Computed values

Within PBEsol, HfMoP2 (Imm2) (-1.6% uniaxial strain along [001]) is found to have a mean atomic volume of 16 Å^3/atom.
Within LDA, Pb2MgSe2Te (P-3m1) (+2.4% uniaxial strain along [0001], other dimensions held) is found to have an effective mass of electrons of 0.21 m_0.
TiSi3C4 (P-4m2) was studied in PBEsol, where its a equals 3.127 angstrom, its c-axis lattice parameter equals 8.982 angstrom, its ρ_calc equals 3.406 g/cm³ and its average nearest-neighbor distance ⟨d_NN⟩ equals 1.907 angstrom.
PbSn (P2/c) was studied in rSCAN, where its calculated band gap E_g equals 0.0 eV.
WCoGe (P3_112) was studied in PBE, where its mean density of states in a window of roughly ±0.2 eV centred on E_F equals 0.807 states/eV per atom.
fcc Fe (Fm-3m) was studied in SevenNet-l3i5 (machine-learned potential) (remark: not the ground state), where its shear modulus (VRH average) equals 68.83 GPa, its Young's modulus (Voigt–Reuss–Hill average) equals 174.0 GPa, its elastic modulus C11 equals 139.5 GPa, its elastic modulus C12 equals 114.6 GPa and its elastic modulus C44 equals 174.3 GPa. In the lab, Fe (Fm-3m) shows a Young's modulus of 120 GPa (austenite (fcc), 1185 K, dynamic technique), a C11 of 154 GPa (γ (fcc), single crystal, 1428 K, adiabatic, approximate), a C12 of 122 GPa (γ (fcc), single crystal, 1428 K, adiabatic, approximate) and a C44 of 77 GPa (fcc, 1428 K). In the lab, Fe (Im-3m) shows a shear modulus of 81.6 GPa (293 K).
Within HSE06@PBE, LiBiI4 (Imma) (+0.5% biaxial strain in the (001) plane) is found to have a calculated minimum direct energy gap of 2.634 eV.
Ni2CuSn (F-43m) (at 4.5 GPa) was studied in PBEsol, where its mean density of states in a window of roughly ±0.2 eV centred on E_F equals 0.529 states/eV per atom and its mean magnitude of the group velocity on the Fermi surface equals 6.407 10⁵ m/s.
ordered Hg0.375Zn0.625S (P3m1) was studied in HSE06@PBE, where its calculated minimum direct energy gap equals 1.420 eV.
cubic BaTiO3 was studied in r2SCAN (remark: doubtful: it includes the strain energy of another functional's geometry), where its energy per atom referenced to the P4mm structure equals 6.47 meV/atom.
MgCdPI (P3m1) (-1% biaxial strain in the (0001) plane) was studied in PBEsol+D3(BJ) (remark: without LO-TO splitting), where its highest-frequency Γ mode without LO–TO splitting equals 403 1/cm.
Within PBEsol, ordered BaHf0.5Zr0.5O3 (P4/mmm) (at 4.5 GPa) is found to have an effective mass of electrons of 0.47 m_0.